At the HSE06 hybrid DFT level, Cr3W3Pt2 [R32] (remark: doubtful: it includes the strain energy of another functional's geometry) shows an energy of mixing from Cr3Pt and W3Pt in the Pm-3n structure of -304.1 meV/atom.